According to DFT (r2SCAN), MgTcB4 in Cmmm has a net magnetization of 0.00 Bohr magnetons per atom.
At the DFT (r2SCAN) level, CsNaH₂ in P4/mmm shows a density ρ of 2.73 g/cm³, an energy relative to competing phases of 82 meV atom⁻¹ and an energy of cohesion of 1.80 eV per atom.
At the r2SCAN+rVV10 level, CsTa₃Te₃ in P2₁/m shows a bulk modulus of 29 GPa, a rigidity modulus of 16 GPa and an E of 40 GPa.
At the DFT (r2SCAN) level, Li₂Pt in P3̄m1 shows a line resistivity at 8 nm linewidth and 300 K (square cross-section, r2SCAN) of 5.1 μΩ cm.
At the r2SCAN with independent particles and r2SCAN's gap level, Ag₂MgGeS₄ in I4̄ shows an ion-clamped dielectric constant within the independent-particle approximation (IPA) of 6.13 and a spread in the absorption edge across light polarizations of 0.20 eV.
At the hybrid DFT (HSE06) level, beta-BaZn₂P₂ shows a formation energy of -0.79 eV per atom.
According to DFT (r2SCAN), NaAlSi₂P₄ in I4̄ has a mean atomic volume of 20.6 Å3/atom.
According to r2SCAN+rVV10, Nb₃TeI₇ in P3m1 has a density ρ of 6.07 g/cm³, an energy relative to competing phases of -39 meV atom⁻¹ and an energy of cohesion of 3.67 eV per atom.
At the r2SCAN, from the optical spectrum level, ScWC₂ in R3̄m shows a plasma frequency of the conduction electrons of 5.19 eV.
According to DFT-PBEsol, PaRhPd₂ in P4/mmm has a density ρ of 13.66 g/cm³ and an electronic DOS g(EF) of 0.25 per eV per atom.
According to DFT (r2SCAN), Zr₃Cd in P4/mmm (treated as non-magnetic) has a formation energy of -0.09 eV per atom.
According to a learned potential, on a structure that the potential relaxed and DFT didn't, Nb₈RhIn in P4/m has a volume after relaxation with a machine-learning interatomic potential instead of DFT of 17.70 Å3/atom, a MLFF formation energy E_form of the MLFF-optimised structure without DFT re-optimisation of -0.091 eV per atom and a ΔE_MLIP vs. competing phases (MLIP-relaxed, not DFT-relaxed) of 66 meV atom⁻¹.
At the DFT (r2SCAN) level, TiSnSb in Fmmm shows a formation energy of -0.30 eV per atom.
At the r2SCAN+rVV10 level, LiIn2SbSe2 in I-4m2 shows a density ρ of 5.00 g/cm³, an energy relative to competing phases of 44 meV atom⁻¹ and an energy of cohesion of 3.23 eV per atom.
According to DFT (r2SCAN), Sc₂(CN₂)₃ in P6₃/mcm has a density ρ of 2.29 g/cm³, an energy relative to competing phases of 29 meV atom⁻¹ and an energy of cohesion of 6.26 eV per atom.
At the G₀W₀@r2SCAN (with r2SCAN's spin-orbit coupling added) level, KPbF₃ in R3c shows a theoretical Eg^dir (G0W0+SOC) of 6.92 eV and a theoretical energy difference between the lowest direct and fundamental quasiparticle gaps (G₀W₀ including spin–orbit coupling) of 0.24 eV.
At the r2SCAN+rVV10 level, BaGaSi in P6₃/mmc shows a mean atomic volume of 26.4 Å3/atom.
According to hybrid DFT (HSE06), KInF₄ in Cmc2₁ has a theoretical VBM–CBM gap of 6.47 eV.
According to DFT (r2SCAN), Ca5AsCl7 in R-3m has a formation energy of -2.49 eV per atom.
At the r2SCAN+rVV10 level, AsTeI in P3m1 shows a maximum eigenvalue of the hole effective-mass tensor of 0.95 m_0, a VB1–VB2 splitting at the VBM of 0.73 eV, a smallest splitting between the lowest and next conduction bands near the conduction band minimum of 0.32 eV, a minimum energy spacing between the highest and second-highest valence bands near the band edge of 0.60 eV and a mean conduction-band effective mass parallel to the layers of 0.47 m_0.
According to r2SCAN+D4, TiO(SO4) in Cc has a wavenumber of the softest optical phonon of 85 cm⁻¹, a top of the phonon spectrum at Γ with the LO–TO correction applied of 1293 cm⁻¹, a total width Δω of the hyperbolic spectral ranges of 653 cm⁻¹ and a lowest polar phonon frequency of 240 cm⁻¹.
At the DFT (r2SCAN) level, Ta₄NiSi in P4/mcc shows a transport spin polarization (negative if minority spins dominate) of 0.0 %, a lowest plasma frequency ωp along any direction of 2.07 eV, a maximum plasma frequency over all directions of 3.16 eV, a resistivity–mean free path product of 20.6 10⁻¹⁶ Ω m², a ρλ along the best axis of 14.1 10⁻¹⁶ Ω m² and a resistivity–mean free path product along the least favorable axis of 26.8 10⁻¹⁶ Ω m².
At the DFT-PBEsol level, Y₂ThIrBr₃ in P2₁/m shows a mean atomic volume of 30.2 Å3/atom.
At the DFT-PBEsol level, K₂TlAlTe₄ in I4̄2m shows a mean atomic volume of 32.6 Å3/atom.